{"compound": "4H-SiC(11-20) slab with the remaining surface sites capped by H atoms", "system": "reaction CH3* + H* → CH2* + H2(g) (elimination from an adsorbed fragment; the group's H leaves with the other site's H) at two bonded surface atoms (Si-CH3 and C-H), 1.07 nm² supercell", "method": "rev-vdW-DF2//r2SCAN+rVV10", "remark": "not checked against measurements", "activation energy [eV]": 4.36}
{"compound": "Al-Re compound Al6Re", "space_group": "Cmcm, orthorhombic", "system": "Al-rich by 0.2 at.%", "method": "r2SCAN + dilute-defect thermodynamics", "remark": "this method missed its lab check on diffusion in compounds", "apparent activation energy for diffusion parallel to c by the Al vacancy mechanism at 300 °C, formation and migration energies combined [eV]": 1.93, "apparent activation energy for diffusion parallel to c by the Al interstitial mechanism at 300 °C, formation and migration energies combined [eV]": 1.60}
{"compound": "monoclinic HfO2", "space_group": "P21/c, monoclinic", "system": "carbon-tin pair (C_O–Sn_Hf), at the O site with 3 Hf neighbors (average distance 2.08 Å), spin moment 1 μB in the +1 charge state and 2 μB in the 0 charge state", "method": "DD-r2SCAN", "remark": "one charge is never the lowest (negative U); the spin is unsure; other motions may carry the capture; one vibration describes it poorly; the host also self-traps holes; from an extrapolated curve; such barriers missed their lab check, and real ones can be far lower", "Marcus-theory energy barrier to hole capture, initial charge 0 [eV]": 0.00}
{"compound": "amorphous phase of Nb2O5", "system": "one H2O molecule, at one cell's bottleneck, in a ring of 5 Nb and 5 O atoms, centred 1.65 Å from the nearest atom of the undisturbed glass, closest contact H to O 2.17 Å, at the transition state", "method": "r2SCAN+rVV10", "remark": "a learned potential made the glass; bonds of the glass change; for the intact gas, which may also react with the glass; one of the path's saddles is unconfirmed, so the barrier may be too low; a lower path may be missing", "7th highest guest harmonic frequency in the frozen-host approximation [cm⁻¹]": 380, "8th highest guest harmonic frequency in the frozen-host approximation [cm⁻¹]": 340}
{"compound": "hydroxylated α-cristobalite SiO2(101) (single silanols, 4.9 OH/nm²)", "system": "band of the O-H stretch of weakly hydrogen-bonded OH bonded to Si (one mode per cell) at the reacting site before the step O-SiMe3* + SiH(NMe2)3 → O-SiH(NMe2)2* + SiMe3(NMe2) (earlier: SiMe3(NMe2) binds at O-H and loses NMe2 as HNMe2), cell area 1.6 nm²", "method": "r2SCAN+rVV10", "remark": "such values missed their lab check in r2SCAN+rVV10", "harmonic vibrational wavenumber ν̃ [cm⁻¹]": 3695, "harmonic frequency of the deuterated isotopologue (D replacing H) [cm⁻¹]": 2691}
{"compound": "4-atom Ru nucleus on F-covered α-Al2O3(0001) with an areal density of 15.3 bridging F atoms per nm²", "system": "most stable configuration found, no reaction with the surface", "method": "HSE06+D3(BJ)//r2SCAN+rVV10", "remark": "the same calculation in r2SCAN+rVV10 missed its lab check; its magnetic state differs between methods", "energy per atom to break the cluster up completely into isolated adatoms on the surface [eV]": 1.86, "E_b/n relative to isolated gas-phase atoms (positive = bound) [eV]": 2.16, "fragmentation energy into adsorbed clusters of 2 and 2 atoms [eV]": 3.78}
{"compound": "cubic SrTiO3", "system": "beryllium substitutional on titanium", "method": "r2SCAN", "QTAIM charge of the Be atom with the defect in the +2 charge state [e]": 1.76, "QTAIM charge of the Be atom with the defect in the -2 charge state [e]": 1.77}
{"compound": "step SiH3CH3* → CH3* + SiH3* on the tetragonal polymorph of MoSi2, (110) facet, Mo/Si-terminated", "method": "rev-vdW-DF2", "C-Si separation at the saddle point for the dissociating bond [angstrom]": 2.30, "transition-state imaginary-mode wavenumber with immobile slab atoms, sign dropped [cm⁻¹]": 170, "q_Bader(ads) at the TS [e]": -0.52, "ZPVE correction to the forward barrier height [eV]": 0.02}
{"compound": "ZrO2 in the polar orthorhombic Pca2_1 structure with La replacing 3.12% and Sc replacing 3.12% of the cations, charge-balanced by vacancies on 1.56% of the O sites", "system": "σ = 0, Zr30LaScO63 SQS (one configuration), homogeneous P reversal through P4_2/nmc", "method": "LDA", "remark": "the same calculation in r2SCAN+rVV10 missed its lab check; real films switch at far lower fields", "intrinsic coercive field from the maximum slope of the switching path, forward [MV/cm]": 8.2, "theoretical intrinsic coercivity from the steepest slope of the polarization-reversal path, backward [MV/cm]": 6.8}
{"compound": "layered hexagonal (held flat) Al0.67Sc0.33N with Mg on 2.08% of the cation sites and Si on 2.08% of the cation sites", "system": "stress-free, one quasi-random Al30Sc16SiMgN48 cell", "method": "LDA", "remark": "the same calculation in HSE06 missed its lab check", "theoretical VBM–CBM gap (counting any defect levels) [eV]": 1.58}
{"compound": "vanadium nitride VN", "space_group": "P-6m2, hexagonal", "system": "vacancy-assisted gold migration, on the N sublattice, in a pair with one N vacancy", "method": "optB86b-vdW on r2SCAN geometries", "remark": "not checked against measurements; an upper bound; activation energies built on it missed their lab check", "migration barrier within the (001) plane [eV]": 3.62, "upper bound on the barrier to 3D long-range migration, E_m [eV]": 3.68, "E_saddle,max (solute hops) − E_min (solute–vacancy pair) [eV]": 1.65}
{"compound": "fluorinated anatase TiO2(001) carrying 4.7 atop F per square nanometre, after uptake of 3.1 HF per square nanometre", "system": "1.28 nm² surface cell", "method": "r2SCAN+rVV10", "remark": "a rebuilt layer, which a real surface needn't reach; from a provisional projection", "average F–Ti ICOHP of added F bonded to 2 Ti [eV]": -3.43, "mean F-Ti bond order (ICOBI) for added F bonded to 2 Ti": 0.40}
{"compound": "O vacancy with added SH near the interface of amorphous SiO2 on amorphous InGaZnO4", "system": "1.3 Å from interface 1 on the amorphous InGaZnO4 side", "method": "HSE06", "remark": "one site in one model; the glass itself may hold the carrier; the passivant doesn't stay bonded at the defect; includes a wider rearrangement of the stack; an unsure charge correction; this method missed its lab check", "E(+6/+5) − E_V, with E_V of amorphous InGaZnO4 [eV]": 0.47, "E(+5/+1) − E_V, with E_V of amorphous InGaZnO4 [eV]": 1.85}
{"compound": "interstitial hydrogen in amorphous indium gallium magnesium oxide (In:Ga:Mg = 1:1:1)", "method": "DD-PBE0", "remark": "a learned potential made the glass; not checked against measurements; some of its traps are shallow in r2SCAN, and may ionise in a larger cell", "σ[ε(+1/-1)], site-to-site [eV]": 0.19, "standard deviation of the (+1/-1) charge transition level over sites, after any downhill hop in each charge state [eV]": 0.17}
{"compound": "bimolecular gas-phase exchange Al(C2H5)Cl2 + Zn(C2H5)2 → Al(C2H5)2Cl + Zn(C2H5)Cl", "method": "collision-limit rate theory on ωB97M-V//ωB97X-D3(BJ)", "remark": "not checked against measurements; no saddle was found, and the real rate may be far lower", "upper bound on log10 k_HPL at 100 °C (k in cm³/molecule/s)": -9.7, "upper bound on log10 k_HPL at 200 °C (k in cm³/molecule/s)": -9.8, "upper bound on log10 k_HPL at 300 °C (k in cm³/molecule/s)": -9.8, "upper bound on log10 k_HPL at 400 °C (k in cm³/molecule/s)": -9.8}
{"compound": "AlGaSeTe2 in a single α-In2Se3-type layer with bottom-up stacking Te, Al, Se, Ga, Te", "system": "the polar form is the one with its fourfold metal below, in a form with one fourfold metal, as in the polar form, but sheared, on the polar form's lattice", "method": "r2SCAN", "remark": "not checked against measurements; the gap closes away from the polar form, so it's sensitive to the k-mesh; the polar form is unstable", "relative energy with respect to the polar structure [meV per 5-atom cell]": -5.36}
{"compound": "BAs (space group F-43m) doped with C to 1.1×10²¹ cm⁻³ (3.12% substitution of As)", "system": "neutral dopants on a regular lattice, r2SCAN cell of the dopant-free crystal, SOC off", "method": "HSE06 on r2SCAN geometries", "remark": "this method missed its lab check", "hole optical effective mass [m_0]": 0.354, "unscreened free-carrier plasma energy [eV]": 2.11}
{"compound": "amorphous Si3N4 with 4.3 F and 4.3 NH per nm²", "system": "etch step (*N)3SiF + Cl(g) → (*N)2SiClF + *N• (Cl• breaking the Si-N back bond, from the Si side), at a site with one Si that starts bonded to F at 1.58, N at 1.73, N at 1.77 and N at 1.80 Å, whose 1.80 Å bond breaks, 1.16 nm² cell", "method": "RPBE//r2SCAN+rVV10", "remark": "r2SCAN+rVV10 missed its lab check on barriers; a barrierless path may exist; a lower path may exist; for an etchant aimed at that atom, though a free one may go elsewhere; its edge-sharing tetrahedra may be unusually reactive; one patch of a glass that a learned potential made; one site of one small amorphous model; semilocal DFT tends to lower or remove radicals' barriers; the surface is metastable, as it has a lower form; without the halogen atom's spin-orbit coupling", "E_TS (relative to separated reactants) [eV]": 0.19}
{"compound": "amorphous oxide with a metal composition of In:Ga:Zn = 3:2:1", "system": "O atom (bonded to 1 In, 2 Ga and 1 Zn; 2.78 Å from the defect) at interstitial H (charge -1; as H on metal; nearest metals Ga at 1.7 Å, Ga at 1.9 Å, Ga at 2.8 Å, Ga at 2.9 Å and In at 3.3 Å)", "method": "r2SCAN", "remark": "not checked against measurements; a learned potential made the glass; usually not the lowest form at this charge; without the cell's charged background, about 0.2 eV higher per unit of positive charge; with the core hole its sign may differ", "O 1s XPS binding energy shift (initial-state approximation) referenced to the mean of all O sites in the defect-free film [eV]": 0.31, "defect-induced initial-state shift in the O 1s binding energy of the same atom [eV]": -0.10}
{"compound": "amorphous phase of SnO2", "system": "reaction Sn-O + H2O → Sn-OH + H-O of one molecule with one Sn-O bond, transition structure for attack on a 2.05 Å bond picked for a low-energy TS, target Sn 5-fold coordinated by O, leaving O 3-fold by Sn at 106° and 126° to the bond", "method": "r2SCAN+rVV10", "remark": "a learned potential made the glass; other bonds change too; the attacked bond doesn't fully break", "QTAIM charge of the attacked Sn center [e]": 2.51, "QTAIM charge of the leaving O atom [e]": -1.28, "net Bader charge on the reacting molecule's O [e]": -1.30, "q_Bader(transferred H) [e]": 0.65}
{"compound": "amorphous oxide with a metal composition of In:Ga:Zn = 1:2:1", "system": "O atom (bonded to 1 In, 2 Ga and 1 Zn; 3.31 Å from the defect) at an O vacancy (charge +2; the missing O was bonded to 1 In, 2 Ga and 1 Zn; nearest metals In at 2.2 Å, Ga at 2.3 Å, Ga at 2.3 Å, Zn at 2.4 Å and Ga at 3.2 Å)", "method": "HSE06 on r2SCAN geometries", "remark": "such values missed their lab check; a learned potential made the glass; includes a lasting rearrangement of the glass", "¹⁷O quadrupole coupling C_Q (eQV_zz/h) [MHz]": 2.91}
{"compound": "second transition state in the aqueous cleavage of the Ge-Ge bond of GeH2(OH)-GeH3 (a cluster model of germanium) by water (helped by NH3)", "system": "3 further explicit waters, etchant at 1 mol/L, associative path; at this point: Ge-Ge breaks", "method": "B3LYP-D4/C-PCM", "Ge-Ge bond distance (bond to the leaving group) [angstrom]": 3.208, "imaginary frequency magnitude [cm⁻¹]": 60}
{"compound": "cubic ZnS (F-43m) with In on 6.25% of the Zn sites (1.6×10²¹ cm⁻³)", "system": "periodic array of neutral dopants, at the undoped r2SCAN lattice, no spin-orbit coupling", "method": "HSE06 on r2SCAN geometries", "remark": "not checked against measurements; one dopant per cell can't show mixed charge states", "number of delocalized host-band carriers per dopant atom": 0.00}
{"compound": "amorphous In-Ga-O with In:Ga = 1:5", "system": "O atom (neighbours Ga at 1.82 Å (which has 4 O), Ga at 1.86 Å (5 O), Ga at 2.10 Å (5 O); 2.21 Å from the defect) at an O vacancy (charge +2; the missing O was bonded to 3 Ga; nearest metals Ga at 2.0 Å, Ga at 2.0 Å, Ga at 2.3 Å, Ga at 2.8 Å and Ga at 3.0 Å), 1 eV line broadening, absolute energy scale set by the measured peak of ZnO", "method": "r2SCAN with half a core hole", "remark": "such values missed their lab check; a learned potential made the glass", "O K-edge absorption onset at a cross section of 0.25 Mb [eV]": 531.89, "E_centroid (O K-edge XAS, 528–548 eV) [eV]": 539.54, "X-ray absorption peak energy E_p (O K edge, 1st of 4 peaks) [eV]": 534.9, "energy position of oxygen K-edge XANES peak 2 of 4 [eV]": 538.9, "energy position of peak 3 of 4 in the O K-edge absorption spectrum [eV]": 541.8, "O K-edge XAS peak position (4th of 4 peaks) [eV]": 545.5}
{"compound": "AlH2(Me-amd)* on Al–Ni-terminated NiAl(110)", "system": "Me-amd: N,N'-dimethylacetamidinate", "method": "detailed balance with unit sticking on optB88-vdW//rev-vdW-DF2", "remark": "the same calculation in rev-vdW-DF2 missed its lab check on binding energies", "log₁₀ of the desorption rate coefficient in s⁻¹ at 300 °C": -0.2, "log₁₀ of the desorption rate coefficient in s⁻¹ at 400 °C": 2.3}
{"compound": "amorphous Ga-Zn-O with Ga:Zn = 1:1", "system": "mean spectrum of 8 random O atoms, melt-quench model no. 4, without defects, 1 eV smearing, energy calibration from the experimental ZnO peak position", "method": "r2SCAN with half a core hole", "remark": "such values missed their lab check; a learned potential made the glass", "O K-edge absorption onset at a cross section of 0.25 Mb [eV]": 532.40, "E_centroid (O K-edge XAS, 528–548 eV) [eV]": 539.18, "X-ray absorption peak energy E_p (O K edge, 1st of 2 peaks) [eV]": 535.2, "energy position of oxygen K-edge XANES peak 2 of 2 [eV]": 538.0}
{"compound": "hafnium zirconium oxide HfZrO4", "space_group": "Pc, monoclinic", "system": "aluminum-tungsten pair (Al_Hf–W_Hf), polar orthorhombic phase, Hf and Zr in alternate (001) planes, charge 0, spin 1/2, about C1 symmetry, nucleus: O with 1 Al at 2.07 Å, 2 Zr at 2.16 to 2.35 Å and 1 W at 2.23 Å, 2.23 Å from the atom with the most spin", "method": "DD-PBE0 on HSE06 geometries", "¹⁷O A_iso [MHz]": -1.59, "anisotropic ¹⁷O hyperfine coupling constant b (A∥ = a + 2b) [MHz]": -4.19, "oxygen-17 quadrupole coupling constant (QCC) [MHz]": -1.37, "net unpaired spin inside the atomic Voronoi polyhedron [electrons]": 0.030}
{"compound": "lone B atom on free-standing 2D h-BN with a 6-atom ring vacancy, the pore rim of 6 atoms each carrying one H", "method": "r2SCAN+rVV10", "remark": "r2SCAN+rVV10 missed the one such barrier measured; bonds of the sheet break open; changing places with one of the sheet's atoms may be far easier", "saddle-point energy for passage through the sheet relative to the isolated atom [eV]": -0.12, "penetration TS energy referenced to an adatom on the defect-free sheet [eV]": 0.52}
{"compound": "organosilicate glass (SiCOH) with CH2 as a quarter of its bridges (modelled as Si32C16O48H32)", "system": "reaction Si-C + H2S → Si-SH + H-C of one molecule with one Si-C bond, at one 1.84 Å bond picked as typical, with the attacked Si bonded to 3 O and 1 C, and the leaving C to 2 H and 2 Si at angles of 110°, 110° and 110° to the bond, before the molecule comes", "method": "r2SCAN+rVV10", "remark": "the glass is a bond-switching model", "QTAIM charge of the attacked Si center [e]": 3.15, "QTAIM charge of the leaving C atom [e]": -1.45}
{"compound": "bilayer of α-In2Se3-type Al2Te3 (fourfold side down) in AbBcA BaAcB stacking", "system": "site letters run upward through the stack, cations lowercase and anions uppercase", "method": "LDA", "remark": "not checked against measurements; rough, as the gap is nearly or fully closed", "VBM relative to the vacuum level above [eV]": -5.699, "E_CBM w.r.t. the vacuum above the top surface [eV]": -5.686}
{"compound": "c-BN", "system": "titanium substitutional on boron, most stable geometry for each charge state", "method": "r2SCAN", "remark": "not checked against measurements", "ε(0/−1) − E_v [eV]": 4.80, "pressure dependence of the (0/-1) level above E_V, d(E_T − E_V)/dP [meV/GPa]": 7, "pressure derivative of the (0/-1) level depth below the conduction-band minimum [meV/GPa]": -4}
{"compound": "2H-WSe2", "space_group": "P63/mmc", "system": "O on Se's site next to a vacancy of Se, 2H polytype, at the measured lattice, charge -1, Cs but nearly C3v symmetry, local vibrational mode: the 3rd highest of 3", "method": "r2SCAN", "ν_harm(¹⁸O) − ν_harm(¹⁶O) for isotopic substitution of the defect O [cm⁻¹]": -26.1}